## indium sodium oxide InNaO [P4/mmm], biaxially strained by -1.5% in the (001) plane
revTPSS results
electronic DOS in a window of about ±0.2 eV centered on the Fermi energy: 0.220 states/eV per atom
mean Fermi velocity ⟨vF⟩: 5.582 10⁵ m/s